DFT results

1. NiIr3Sb8 (space group P2/m): r²SCAN crystallographic density Dx 9.95 g/cm^3, E_hull (compound itself excluded from the hull) 49 meV atom⁻¹, cohesive energy (E_coh) 4.21 eV per atom, total DOS at the Fermi energy 0.30 per eV per atom